Simulation summary

[r2SCAN ΔSCF on HSE06 geometries] HfO2/SiO2 on Si(001) (model 2), O atom (bonded to 2 Si at 1.64 to 1.65 Å with an angle of 149°; 1.7 Å from the defect's centre; at the Si/SiO2 interface at the channel's upper face) at a Si dangling bond (backed by two Si and one O) (charge 0; spin moment 1 μB; 0.6 Å into the Si from the Si/SiO2 interface at the channel's upper face) in a stack (remark: atoms' shifts narrowly missed their lab check; one small model of the interface; the mean of any spin-split line): defect-induced shift in the O 1s binding energy of the same atom = -0.10 eV
[LAK ΔSCF on r2SCAN geometries] amorphous 3:1:2 indium-gallium-zinc oxide, O atom (of a hydroxyl; neighbours Zn at 2.01 Å (which has 5 O), Zn at 2.04 Å (4 O), Zn at 2.08 Å (5 O); H at 1.007 Å; 1.01 Å from the defect) at interstitial H (charge +1; as a hydroxyl; nearest metals Zn at 2.3 Å, Zn at 2.3 Å, Zn at 2.5 Å, In at 2.6 Å and In at 2.7 Å) (remark: a learned potential made the glass; without the cell's charged background, about 0.2 eV higher per unit of positive charge): O 1s BE shift vs. mean O BE of the defect-free film = 0.85 eV
[RPBE ΔSCF on r2SCAN+rVV10 geometries] Ir(111), with a quarter layer of O in fcc hollows (2×2), O atom (in OH; bonded to H, and to Ir of the surface) of reacted acetic acid (split into C2H3O (on Ir and O) and OH (on Ir)), coverage 0.98 per nm² (remark: not checked against measurements; other products may be lower): O 1s core-electron binding energy shift (ΔCEBE) from the O with bonded neighbours H and C in AcOH vapour, once the pre-adsorption work function is added to the surface value = -4.91 eV
[LAK ΔSCF on r2SCAN geometries] a-In₂O₃, O atom (of a hydroxyl; neighbours In at 2.18 Å (which has 6 O), In at 2.18 Å (5 O), In at 2.57 Å (6 O); H at 0.970 Å; 0.97 Å from the defect) at interstitial H (charge +1; as a hydroxyl; nearest metals In at 2.6 Å, In at 2.6 Å, In at 2.8 Å, In at 2.8 Å and In at 3.5 Å) (remark: a learned potential made the glass; without the cell's charged background, about 0.2 eV higher per unit of positive charge): O 1s BE shift vs. mean O BE of the defect-free film = 2.54 eV
[HSE06 ΔSCF] amorphous ZrO2 on amorphous Al2O3, O atom (bonded to 3 Al at 1.75 to 1.93 Å; 1.2 Å from the defect's centre; 3.2 Å into the amorphous Al2O3 from the interface) at an O vacancy (charge +2; 3.1 Å into the amorphous Al2O3 from the interface) in a stack (remark: atoms' shifts narrowly missed their lab check; one small model of the interface; includes a wider rearrangement of the stack; atoms move off their sites; the defect has rebonded away from its first site; includes this model's interface dipole): O 1s core-electron binding energy shift (ΔCEBE), zeroed at the interior average of the amorphous ZrO₂ film without the defect = 1.82 eV
[PBEsol ΔSCF on r2SCAN geometries] tetragonal rutile SnO₂, C replacing O, charge +4, atom: O with 1 C at 1.43 Å and 2 Sn at 2.10 to 2.29 Å, 1.4 Å from the defect (remark: such values missed their lab check; metastable, as the same atoms form a lower defect; a lower, rearranged state exists): O 1s binding energy shift with respect to the pristine bulk = 3.17 eV
[LAK ΔSCF on r2SCAN geometries] TiN(001)/a-HfO₂/TiN(001) stack with 5.2 extra O atoms per nm², O atom (bonded to 2 Hf at 1.96 to 1.97 Å with an angle of 132°; 0.8 Å from the defect's centre; 2.8 Å into the amorphous HfO2 from the electrode's outer plane) at an O vacancy (2.1 Å into the amorphous HfO2 from the electrode's outer plane) in a stack (remark: atoms' shifts narrowly missed their lab check; one small model of the interface; the stack has a lower, rebuilt form; includes a wider rearrangement of the stack; atoms move off their sites): defect-induced shift in the O 1s binding energy of the same atom = -0.62 eV
[LAK ΔSCF on r2SCAN geometries] amorphous In-Ga-Zn oxide (In:Ga:Zn = 1:3:2), O atom (of a hydroxyl; neighbours Zn at 1.98 Å (which has 5 O), In at 2.15 Å (6 O); H at 0.982 Å; 0.98 Å from the defect) at interstitial H (charge -1; as a hydroxyl; nearest metals Zn at 2.4 Å, In at 2.7 Å, In at 2.8 Å, Ga at 2.8 Å and Ga at 3.0 Å) (remark: a learned potential made the glass; it may ionize in a larger cell; metals trap two of the electrons, and in HSE06 such forms are almost never as stable as charge +1; without the cell's charged background, about 0.2 eV higher per unit of positive charge): O 1s BE shift vs. mean O BE of the defect-free film = 0.76 eV
[r2SCAN ΔSCF] low-density amorphous structure of InGaZnO₄ at 5.53 grams per cubic centimetre, O atom (neighbours Ga at 1.82 Å (which has 4 O), Zn at 1.86 Å (4 O), Zn at 1.99 Å (3 O); 2.78 Å from the defect) at interstitial H (charge -1; as H on metal; nearest metals Zn at 1.7 Å, Zn at 1.7 Å, Ga at 3.3 Å, Zn at 3.5 Å and In at 3.7 Å) (remark: not checked against measurements; a learned potential made the glass; usually not the lowest form at this charge; without the cell's charged background, about 0.2 eV higher per unit of positive charge): O 1s BE shift vs. mean O BE of the defect-free film = -0.17 eV
[PBEsol ΔSCF on HSE06 geometries] monoclinic-phase (001) HfO₂ on top of a-SiO₂, O atom (bonded to 2 Si at 1.63 to 1.64 Å with an angle of 134°; 5.4 Å from the defect's centre; 3.6 Å into the amorphous SiO2 from the interface) at an O vacancy (charge 0; 0.5 Å into the monoclinic HfO2 from the interface) in a stack (remark: atoms' shifts narrowly missed their lab check; one small model of the interface): defect-induced shift in the O 1s binding energy of the same atom = -0.23 eV, O 1s initial-state shift referenced to the same atom without the defect = -0.24 eV, final-state contribution to the O 1s core-level shift relative to the same atom without the defect = 0.01 eV
[LAK ΔSCF on r2SCAN geometries] amorphous 2:2:1 indium-gallium-zinc oxide, O atom (of a hydroxyl; neighbours Zn at 1.92 Å (which has 4 O), In at 2.06 Å (5 O); H at 0.991 Å; 0.99 Å from the defect) at interstitial H (charge -1; as a hydroxyl; nearest metals Zn at 2.4 Å, Ga at 2.5 Å, In at 2.5 Å, In at 3.0 Å and Ga at 3.2 Å) (remark: a learned potential made the glass; it may ionize in a larger cell; metals trap two of the electrons, and in HSE06 such forms are almost never as stable as charge +1; without the cell's charged background, about 0.2 eV higher per unit of positive charge): O 1s BE shift vs. mean O BE of the defect-free film = 0.96 eV
[HSE06 ΔSCF on r2SCAN+rVV10 geometries] OH-terminated α-cristobalite SiO₂(101) bearing 4.9 single Si–OH groups per square nanometer, O atom (in C5MoO5; bonded to C; accepting an H bond from O; one of 4 alike) of the adsorbed product of the step Mo(CO)6 → Mo(CO)5* + CO, coverage 0.61 per nm² (remark: not checked against measurements; the product may have lower forms): core-level O 1s binding-energy shift (relative to O bonded to C in gaseous hexacarbonylmolybdenum) = -1.06 eV
[HSE06 ΔSCF on r2SCAN geometries] amorphous 4:1:1 indium-gallium-zinc oxide, O atom (neighbours Ga at 1.88 Å (which has 5 O), Ga at 1.94 Å (5 O), Zn at 2.13 Å (6 O), In at 2.49 Å (6 O)), defect-free, quenched sample 2 (remark: not checked against measurements; a learned potential made the glass): O 1s BE shift vs. mean O BE of the defect-free film = -0.12 eV
[LAK ΔSCF on r2SCAN geometries] monoclinic HfO2(010) between W(110) electrodes, O atom (bonded to 3 Hf at 2.04 to 2.33 Å and 1 W at 2.06 Å; 2.1 Å into the monoclinic HfO2(010) from the electrode's outer plane) in a stack (remark: atoms' shifts narrowly missed their lab check; one small model of the interface; the shift's zero is unsure by a few tenths of an eV): O 1s binding energy shift relative to the average in monoclinic HfO₂(010) at 3 to 5.5 Å from the metal = -0.29 eV
[HSE06 ΔSCF] SiO₂/Si₀.₅Ge₀.₅(001) strained to Si, O atom (bonded to 2 Si at 1.61 to 1.62 Å with an angle of 157°; 4.7 Å into the amorphous SiO2 from the interface) in a stack (remark: atoms' shifts narrowly missed their lab check; one small model of the interface; the alloy is an ordered stand-in): O 1s binding energy shift relative to the average inside the amorphous SiO₂ = 0.15 eV
[r2SCAN ΔSCF] HfZrO₄ (#7), complex of Al replacing Zr and C replacing O, polar orthorhombic phase, Hf and Zr in alternate (001) planes, charge +3, on the O site with 2 Zr at 2.04 to 2.16 Å and 1 Hf at 2.13 Å, atom: O with 1 C at 1.29 Å, 1 Zr at 2.17 Å and 1 Hf at 2.46 Å, 1.3 Å from the defect (remark: such values missed their lab check): ΔEB(O 1s) relative to the same site in the perfect lattice = 3.25 eV, O 1s binding energy minus its site-averaged value in the defect-free lattice = 3.03 eV, O 1s initial-state CLS vs. the equivalent site in defect-free bulk = 2.77 eV, final-state term of the O 1s CLS (referenced to the equivalent site in the defect-free bulk) = 0.48 eV
[PBEsol ΔSCF on HSE06 geometries] amorphous Al₂O₃ on an amorphous InGaZn₄O₇ substrate, O atom (bonded to 3 Al at 1.80 to 1.90 Å; 1.9 Å from the defect's centre; 3.8 Å into the amorphous Al2O3 from the interface) at an O vacancy (charge +2; 5.1 Å into the amorphous Al2O3 from the interface) in a stack (remark: atoms' shifts narrowly missed their lab check; one small model of the interface; includes a wider rearrangement of the stack; includes this model's interface dipole): O 1s core-electron binding energy shift (ΔCEBE), zeroed at the interior average of the amorphous InGaZn₄O₇ film without the defect = 2.38 eV, O 1s initial-state shift with respect to the average binding energy in the interior of the amorphous InGaZn₄O₇ without the defect = 1.05 eV, core-hole relaxation contribution to the O 1s chemical shift vs. the defect-free a-InGaZn₄O₇ interior average = 1.33 eV
[r2SCAN ΔSCF on HSE06 geometries] Al2O3 on Al0.25Ga0.75N(0001), O atom (bonded to 3 Al at 1.77 to 1.85 Å; 1.1 Å into the amorphous Al2O3 from the interface at the N face (000-1) of Al0.25Ga0.75N) in a stack (remark: atoms' shifts narrowly missed their lab check; one small model of the interface; the glass has partly ordered): O 1s binding energy shift relative to the average inside the amorphous Al₂O₃ = 0.43 eV
[HSE06 ΔSCF] HfO₂/SiO₂/Si₀.₇₅Ge₀.₂₅(001) (channel strained to Si), O atom (bonded to 2 Si at 1.61 to 1.69 Å with an angle of 157°; 1.7 Å from the defect's centre; 0.1 Å into the amorphous SiO2 from the Si0.75Ge0.25/SiO2 interface at the channel's lower face) at a Si dangling bond (backed by two Ge and one O) (charge -1; at the Si0.75Ge0.25/SiO2 interface at the channel's lower face) in a stack (remark: atoms' shifts narrowly missed their lab check; one small model of the interface; the alloy is an ordered stand-in): O 1s core-level shift (CLS) referenced to the mean binding energy within the a-SiO₂ on the channel's upper side in the absence of the defect = -2.23 eV
[PBEsol ΔSCF on HSE06 geometries] amorphous La₂O₃ on an amorphous SiO₂ substrate, mean line of the regular O atoms inside the amorphous SiO2 in a stack (remark: one small model of the interface; includes this model's interface dipole): O 1s binding energy shift relative to the average inside the amorphous La₂O₃ = 3.84 eV
[PBEsol ΔSCF on r2SCAN+rVV10 geometries] (0001) face of ruthenium with 25% of its hcp hollows filled by oxygen in a 2×2 superstructure, O atom (in O2; bonded to O, and to 2 Ru of the surface) of reacted O3 (split into O (on Ru) and O2 (on Ru)), coverage 0.99 per nm² (remark: not checked against measurements; other products may be lower): core-level O 1s binding-energy shift (relative to O bonded to 2 O in gaseous O3, after adding the adsorbate-free surface's work function) = -10.45 eV
[HSE06 ΔSCF on r2SCAN geometries] 2H-WSe₂, complex of O replacing Se and a Se vacancy defect, 2H polytype, at the measured lattice, charge 0, atom: O with 3 W at 2.05 Å, part of the defect (remark: such values missed their lab check): O 1s core-level binding energy shift relative to substitutional O on the Se site in charge state 0 = -0.01 eV
[LAK ΔSCF on r2SCAN geometries] amorphous In-Zn oxide (In:Zn = 1:3), O atom (of a hydroxyl; neighbours Zn at 1.94 Å (which has 4 O), Zn at 1.97 Å (4 O), Zn at 2.09 Å (4 O); H at 1.015 Å; 1.02 Å from the defect) at interstitial H (charge +1; as a hydroxyl; nearest metals Zn at 2.4 Å, Zn at 2.5 Å, Zn at 2.5 Å, Zn at 2.5 Å and In at 2.6 Å) (remark: a learned potential made the glass; without the cell's charged background, about 0.2 eV higher per unit of positive charge): O 1s BE shift vs. mean O BE of the defect-free film = 1.76 eV
[PBEsol ΔSCF on r2SCAN geometries] monoclinic ZrO₂ (#14), C in an interstitial position, charge +4, atom: O with 1 C at 1.29 Å and 3 Zr at 2.28 to 2.39 Å, 1.3 Å from the defect (remark: such values missed their lab check): ΔEB(O 1s) relative to the same site in the perfect lattice = 4.08 eV, O 1s binding energy minus its site-averaged value in the defect-free lattice = 3.86 eV
[LAK ΔSCF on r2SCAN geometries] amorphous 2:1:1 indium-gallium-zinc oxide, O atom (of a hydroxyl; neighbours Ga at 1.98 Å (which has 5 O), In at 2.32 Å (5 O), In at 2.34 Å (5 O); H at 0.986 Å; 0.99 Å from the defect) at interstitial H (charge +1; as a hydroxyl; nearest metals Ga at 2.4 Å, In at 2.7 Å, In at 2.8 Å, Ga at 2.9 Å and Zn at 3.0 Å) (remark: a learned potential made the glass; without the cell's charged background, about 0.2 eV higher per unit of positive charge): O 1s BE shift vs. mean O BE of the defect-free film = 1.54 eV
[PBEsol ΔSCF on r2SCAN+rVV10 geometries] clean (0001) surface of β-Si₃N₄, O atom (bonded to O, and to N of the surface) of intact adsorbed O2, coverage 0.67 per nm² (remark: not checked against measurements; the surface is metastable, as it has a lower form; at best metastable, as a reacted form is lower; less sure, as electrons probably drifted into a level that the hole pulls down): XPS chemical shift of O 1s vs. O bonded to 2 H in H₂O(g) = -0.25 eV
[LAK ΔSCF on r2SCAN geometries] amorphous In-Zn oxide (In:Zn = 1:5), O atom (neighbours Zn at 1.96 Å (which has 4 O), Zn at 1.97 Å (4 O), Zn at 2.08 Å (4 O), Zn at 2.18 Å (3 O); 2.72 Å from the defect) at an O vacancy (charge 0; the missing O was bonded to 4 Zn; nearest metals Zn at 1.4 Å, Zn at 1.7 Å, Zn at 2.1 Å, Zn at 2.5 Å and Zn at 3.6 Å) (remark: not checked against measurements; a learned potential made the glass): O 1s BE shift vs. mean O BE of the defect-free film = -0.09 eV
[HSE06 ΔSCF on r2SCAN geometries] tetragonal GeO₂, Zr replacing Ge, charge 0, atom: O with 2 Ge at 1.86 to 1.87 Å and 1 Zr at 2.04 Å, 2.0 Å from the defect (remark: such values missed their lab check): O 1s binding energy shift with respect to the pristine bulk = -0.34 eV
[r2SCAN ΔSCF] amorphous 5:1:3 indium-gallium-zinc oxide, O atom (neighbours Ga at 1.81 Å (which has 4 O), Zn at 1.92 Å (4 O), In at 2.11 Å (5 O); 2.8 Å from the defect) at an O vacancy (charge 0; the missing O was bonded to 2 In, 1 Ga and 1 Zn; nearest metals Ga at 1.8 Å, In at 2.1 Å, In at 2.1 Å, Zn at 2.5 Å and Ga at 3.5 Å) (remark: not checked against measurements; a learned potential made the glass): O 1s BE shift vs. mean O BE of the defect-free film = 0.34 eV
[PBEsol ΔSCF on HSE06 geometries] amorphous Al2O3 on amorphous InGaZnO4, O atom (bonded to 2 Ga at 1.83 to 1.91 Å and 1 Zn at 2.08 Å; 1.0 Å into the amorphous InGaZnO4 from the interface) in a stack (remark: atoms' shifts narrowly missed their lab check; one small model of the interface): O 1s binding energy shift relative to the average inside the amorphous InGaZnO₄ = 0.39 eV, initial-state O 1s CLS (vs. a-InGaZnO₄ interior average) = 0.04 eV, electronic relaxation contribution to the O 1s BE shift from the average over interior oxygen atoms of the amorphous InGaZnO₄ = 0.35 eV
[r2SCAN ΔSCF on HSE06 geometries] amorphous HfO2 on amorphous In3GaZn2O8, O atom (bonded to 1 Ga at 1.82 Å, 2 Zn at 2.04 to 2.09 Å and 1 In at 2.11 Å; 6.9 Å into the amorphous In3GaZn2O8 from the interface) in a stack (remark: atoms' shifts narrowly missed their lab check; one small model of the interface): O 1s binding energy shift relative to the average inside the amorphous In₃GaZn₂O₈ = 0.29 eV
[r2SCAN ΔSCF on HSE06 geometries] SiO2 on Si(001), O atom (bonded to 2 Si at 1.63 Å with an angle of 127°; 2.7 Å from the defect's centre; 2.9 Å into the amorphous SiO2 from the interface) at a Si dangling bond (backed by three Si, a model of the Pb1 centre) with added OH (charge 0; 0.5 Å into the amorphous SiO2 from the interface) in a stack (remark: atoms' shifts narrowly missed their lab check; one small model of the interface): defect-induced shift in the O 1s binding energy of the same atom = 0.29 eV